First-principles data

LaFe$_2$C$_2$ (#139); PBEsol+SOC; density of states within about 0.2 eV of the Fermi energy 0.679 states/eV per atom
PtAsS (#198); DFT-HSE06; density of states within about 0.4 eV of the Fermi energy 0.394 states/eV per atom
CaCoAgSi$_2$ (#119), same cell size and shape as CaCoCuSi$_2$; DFT-HSE06; elastic tensor component C$_{13}$ 111.1 GPa; elastic tensor component C$_{33}$ 232.0 GPa; elastic tensor component C$_{44}$ 80.28 GPa; max. atomic spin moment m$_s$ 1.816 Bohr magnetons; Voigt-Reuss-Hill Poisson ratio ν$_{VRH}$ 0.279; longitudinal wave velocity of the polycrystalline aggregate 6.581 km/s
Hf$_5$Ga$_3$ (#193), same cell size and shape as Y$_5$Ga$_3$; DFT-r2SCAN; density of states within about 0.4 eV of the Fermi energy 0.828 states/eV per atom
Zr3Se2Te4 (P-3m1); rVV10; mean atomic volume 29.5 Å^3/atom
TiPt$_9$Cu$_2$ (#139), 56% unlike-species pairs, I4/mmm ordering; DFT-r2SCAN; mean atomic volume 14.7 Å^3/atom
Ta$_2$CrOs (#123); DFT-r2SCAN; density of states within about 0.2 eV of the Fermi energy 0.321 states/eV per atom; Fermi-surface average of v$_F$ 3.848 10⁵ m/s; polycrystalline shear modulus in the Voigt-Reuss-Hill approximation 122.6 GPa; VRH-averaged elastic modulus E 320.1 GPa; elastic tensor component C$_{11}$ 490.0 GPa; elastic tensor component C$_{12}$ 162.2 GPa
TaTi$_4$W$_5$ (#123); DFT-HSE06; density of states within about 0.2 eV of the Fermi energy 1.195 states/eV per atom